First-principles data

formula  symmetry  case  theory  remark  result
molybdenite (molybdenum disulfide)  P6$_3$/mmc  Ta interstitial  DD-RSH-CAM  this charge state isn't settled  r$_{min}$(Ta–S), charge state q = +3 2.46 Å; r$_{min}$(Ta–S), charge state q = +2 2.48 Å; r$_{min}$(Ta–S), charge state q = +1 2.47 Å; r$_{min}$(Ta–S), charge state q = 0 2.24 Å; r$_{min}$(Ta–S), charge state q = -1 2.24 Å
zinc-blende CdS  F-43m  interstitial Ta  HSE06  -  r$_{min}$(Ta–S), charge state q = +5 2.27 Å; r$_{min}$(Ta–S), charge state q = +4 2.34 Å; r$_{min}$(Ta–S), charge state q = +2 2.32 Å; r$_{min}$(Ta–S), charge state q = +1 2.42 Å